First-principles data

revPBE predicts that VS2 [Pa-3] (-2% biaxial strain in the (001) plane) has an electronic density of states near the Fermi level (within about 0.4 eV) of 0.910 states/eV per atom, a DOS spin polarization near EF of 47.88 % and a largest local magnetic moment (spin contribution) of 1.558 μB.

DFT (PBE) gives TaWSe₂Te₂ [#156] (remark: doubtful) an electronic density of states near the Fermi level (within about 0.4 eV) of 0.465 states/eV per atom.

DFT (LDA) gives FeGe₂Te₂Se [#1] (remark: not the ground state) an electronic density of states near the Fermi level (within about 0.4 eV) of 0.807 states/eV per atom, a DOS spin polarization near EF of -46.62 % and a largest local magnetic moment (spin contribution) of 2.670 μB.

DFT (PBE) gives antiperovskite Fe₄N (FM spin arrangement) an electronic density of states near the Fermi level (within about 0.4 eV) of 0.963 states/eV per atom, a DOS spin polarization near EF of -52.18 % and a largest local magnetic moment (spin contribution) of 2.734 μB. Experiment gives Fe4N (E2_1 cubic, Pm-3m) an ordered moment of 2.01 μB (for Fe, 3c site).

DFT (PBE) gives Al3V3N8 [P-6] (+1.6% uniaxial strain along [1-100]) (remark: doubtful) an electronic density of states near the Fermi level (within about 0.4 eV) of 0.164 states/eV per atom.

DFT (PBEsol) predicts that Ta2TiC3 [C2/m] (-3% uniaxial strain along [100]) has an electronic density of states near the Fermi level (within about 0.4 eV) of 0.293 states/eV per atom, an energy relative to the unstrained structure of 19.76 meV atom⁻¹ and a uniaxial normal stress (compression negative) of -20.82 GPa.

LAK predicts that HfW₂TiO₈ [#47] (biaxial ε∥ = -1.6%, (010) plane) has an electronic density of states near the Fermi level (within about 0.4 eV) of 0.549 states/eV per atom.

PBE+D3(BJ) gives Fe₂PBr [#99] (FM spin arrangement) an electronic density of states near the Fermi level (within about 0.4 eV) of 0.708 states/eV per atom, a DOS spin polarization near EF of -19.30 % and a largest local magnetic moment (spin contribution) of 2.140 μB.

DFT (LDA) gives TiTaGeSi₃ [#21] (biaxial ε∥ = -4.5%, (010) plane) an electronic density of states near the Fermi level (within about 0.4 eV) of 0.305 states/eV per atom.

AM05 gives RuFe₂Pt [#123] an electronic density of states near the Fermi level (within about 0.4 eV) of 1.090 states/eV per atom and a largest local magnetic moment (spin contribution) of 2.532 μB.

rev-vdW-DF2 gives TiMoTe₄ [#12] an electronic density of states near the Fermi level (within about 0.4 eV) of 0.735 states/eV per atom.

DFT (LDA) gives W3MoSi8 [P2/m] an electronic density of states near the Fermi level (within about 0.4 eV) of 0.126 states/eV per atom.

DFT (PBE) predicts that Ti₃TaO₈ [#10] (lattice parameters set to Ti₃VO₈ values) (remark: doubtful) has an electronic density of states near the Fermi level (within about 0.4 eV) of 0.344 states/eV per atom and a DOS spin polarization near EF of 19.21 %.

optB86b-vdW predicts that Sn₂CuO₃ [#35] has an electronic density of states near the Fermi level (within about 0.4 eV) of 0.273 states/eV per atom.

DFT (PBEsol) gives Au5Pd3Sn8 [P-3m1] (-1.5% biaxial strain in the (0001) plane) an electronic density of states near the Fermi level (within about 0.4 eV) of 0.355 states/eV per atom, an energy relative to the unstrained structure of 4.132 meV atom⁻¹ and a mean in-plane stress (negative in compression) of -2.115 GPa.

DFT (PBE) gives Si3C2Ge [Cm] an electronic density of states near the Fermi level (within about 0.4 eV) of 0.145 states/eV per atom.